With r²SCAN+rVV10, we obtain for sodium(111) (Im3̄m)/CaGa₂As₂(101̄4) (R3̄m), coincidence cell 2 (remark: this method failed a lab check: work of separation) a work of separation of 0.674 J m⁻².
Calculations on Zn0.5Cd0.5S/ZnSe on ZnSe(110) with HSE06+SOC yield a band offset CBM(ZnSe) − CBM(Zn₀.₅Cd₀.₅S) of 0.377 eV, a band offset VBM(Zn₀.₅Cd₀.₅S) − VBM(ZnSe) of -0.603 eV, a calculated energy gap of Zn₀.₅Cd₀.₅S of 2.55 eV and a calculated energy gap of ZnSe of 2.32 eV.
Calculations on P6/mmm ScB2(10-11) on Pm-3m SrTiO3(110) with r²SCAN+rVV10 (remark: this method failed a lab check: work of separation) yield a work of separation of 1.76 J m⁻².
With r²SCAN, we obtain for a MoTa/a-SiO₂ stack (remark: a learned potential made the glass) an EWF of 3.93 eV, a vacuum work function of the electrode cleaved from the insulator of 3.97 eV and a rigid work of separation of 2.04 J m⁻².
Calculations on MgAl₂Se₄(0001) (R3̄m) on top of cuprous oxide (111) (Pn3̄m) with r²SCAN+rVV10 with HSE06 band edges yield a band offset VBM(MgAl₂Se₄) − VBM(Cu₂O) of -0.497 eV and a band offset CBM(MgAl₂Se₄) − CBM(Cu₂O) of -0.491 eV.
Calculations on lead fluoride (111) (Fm3̄m)/gallium arsenide (111)B (F4̄3m), coincidence cell 2 with r²SCAN+rVV10 yield a work of separation of 0.463 J m⁻², a shortest distance across the interface of 1.91 Å and a potential step due to the interface dipole of -0.658 eV.
With r²SCAN with HSE06 band edges, we obtain for TiN on SiGe(001) (remark: this method failed a lab check: a barrier's change between two nitrides or other such compounds on Si or Ge) a ΦBn of 1.01 eV and a ΦBp of 0.0290 eV.
With r²SCAN+rVV10, we obtain for P63/mmc C(0001) on R-3m Bi(0001) a work of separation of 0.273 J m⁻², a shortest distance across the interface of 3.52 Å and a work function difference (C minus Bi) of 0.394 eV.
With r²SCAN with HSE06 band edges, we obtain for Y3Si5 on GaP(001) (remark: this method failed a lab check: a barrier's change between two contacts on one III–V crystal; this method failed a lab check: a barrier's change between two nitrides or other such compounds on Si or Ge) a ΦBn of 1.05 eV and a ΦBp of 1.19 eV.
With r²SCAN+rVV10, we obtain for germanium selenide (100) (Pnma)/HgCdTe₂(100) (P4̄m2) [zincblende (110)] a work of separation of 0.237 J m⁻², a shortest distance across the interface of 3.23 Å and a potential step due to the interface dipole of 0.179 eV.
With HSE06 with r²SCAN's spin-orbit shift, we obtain for 1L-gallium(II) sulfide/1L-In2Se3-oct a calculated energy gap of In₂Se₃-oct of 1.50 eV and a calculated energy gap of GaS of 3.30 eV.
Calculations on gallium arsenide/ZnCdS (56.25% Zn), strained to Ge (110) with HSE06+SOC yield a band offset VBM(GaAs) − VBM(Zn₀.₅₆₂₅Cd₀.₄₃₇₅S) of 1.49 eV, a calculated energy gap of GaAs of 1.31 eV and a calculated energy gap of Zn₀.₅₆₂₅Cd₀.₄₃₇₅S of 2.56 eV.
With r²SCAN+rVV10, we obtain for Au(111) on PbWO4(101) (scheelite structure) (remark: this method failed a lab check: a work of adhesion's change between two substrates) a work of separation of 0.530 J m⁻², a Wad (capped at 2γ_metal) of 0.530 J m⁻² and a wetting angle of 125 degrees.
With r²SCAN+rVV10, we obtain for TlErS₂(0001) (R3̄m)/RbErS₂(0001) (R3̄m) a work of separation of 1.01 J m⁻², a shortest distance across the interface of 3.24 Å and a potential step due to the interface dipole of 3.41 eV.
With r²SCAN, we obtain for alumotantite (aluminium tantalate) a shear modulus of elasticity of 143 GPa and an elastic modulus of 363 GPa.
With GGA-PBEsol, we obtain for MgNi4Ga3 (R-3m) a net magnetization of 0.0 Bohr magnetons per atom.